DFT results

Compound; Case; Method; Remark; Result
the reaction SiH(CH3)3* → Si(CH3)3* + H* on Ru(0001) precovered with 5.9 CH3 per nm²; 1.02 nm² cell; harmonic transition-state theory on r2SCAN+rVV10//rev-vdW-DF2; "the same calculation in rev-vdW-DF2 missed its lab check on clean surfaces' barriers; any barrier to entering the layer is left out; may be too fast, as any rise to the separated fragments isn't counted"; log10 of the reaction probability per collision from the gas (300 °C, if the layer doesn't block it) -1.7
H elimination step Mo(N(CH3)2)4(ad) → Mo(CH3NCH2)(N(CH3)2)3(ad) + H(ad) on Si-modified Mo(321) (5.4 Si adatoms/nm²); 1.67 nm² surface supercell; harmonic transition-state theory on RPBE//rev-vdW-DF2; may be too fast, as any rise to the separated fragments isn't counted; log10 of the reaction probability per collision from the gas (300 °C) -13.5
dissociation step Ir(CH2CHCH2)(CO)3(ad) → Ir(CH2CHCH2)(CO)2(ad) + CO(ad) on Ir(211) precovered with 7.7 × 10¹⁴ CO/cm²; 1.82 nm² surface supercell; harmonic transition-state theory on RPBE//rev-vdW-DF2; may be too fast, as any rise to the separated fragments isn't counted; log10 of the reaction probability per collision from the gas (300 °C, if the layer doesn't block it) -18.7
conversion of adsorbed HCHO to adsorbed CH2 plus adsorbed oxygen on Rh(111) covered beforehand by 1.3 hfac per nm²; 1.57 nm² cell, hfac: hexafluoroacetylacetonate; harmonic transition-state theory on optB88-vdW//rev-vdW-DF2; "the same calculation in rev-vdW-DF2 missed its lab check on clean surfaces' barriers; any barrier to entering the layer is left out"; log10 of the reaction probability per collision from the gas (300 °C, if the layer doesn't block it) -3.0